DFT results

MgZn2SSe2 (space group I-4m2) by DFT (PBEsol) (remark: without LO-TO splitting) => highest-frequency Γ mode without LO–TO splitting 339 cm⁻¹
Mg3RhCu2 (space group P4/mmm) by PET-OMAD-S (machine-learned potential) => bulk modulus B0 83 GPa
InGa2AlP4 (space group C2/m) by optB88-vdW (remark: doubtful: it includes the strain energy of another functional's geometry) => E_form -0.04 eV atom⁻¹
Na2In2Se3Te (space group C2) by r2SCAN meta-GGA => V/N 32.1 Å³ per atom
zinc silicon nitride (space group P3m1), at 6 GPa by r2SCAN0 => computed minimum direct band gap 3.241 eV
Sc6Zn2AlIn3 (space group I4mm) by PET-MAD-S 1.6 (machine-learned potential) => aggregate shear-wave velocity VS 2.427 km/s, Debye temperature derived from elastic moduli 294.6 K
Mg6Al2N (space group Fm-3m) by DFT (PBEsol) => min. optical phonon freq. at Γ (imag. as negative) 112.0 cm⁻¹
TaNbCu3Al3 (space group P4mm), -1.5% biaxial strain in the (001) plane by PET-OMAD-S (machine-learned potential) => min. optical phonon freq. at Γ (imag. as negative) 99.07 cm⁻¹
Ge3Sn3C2 (space group Cm) by DFT (PBEsol) => DOS near EF (about ±0.2 eV) 0.143 states/eV per atom, Hill shear modulus 40.56 GPa, Hill-averaged Young's modulus 104.4 GPa, isotropic Poisson ratio (VRH) 0.286, calculated Vickers hardness (empirical relation) 6.125 GPa, polycrystalline P-wave velocity 4.689 km/s
tantalum digermanide (space group P4/nmm) by PET-OMAD-S (machine-learned potential) => E_form -0.23 eV atom⁻¹
SrLaAgAl (space group F-43m) by DFT (PBEsol) (remark: doubtful) => orientation-averaged ρλ product 15.95 10⁻¹⁶ Ω m²
Ti4InAlC2 (space group P-6m2) by DFT (PBEsol) => bulk modulus B0 143 GPa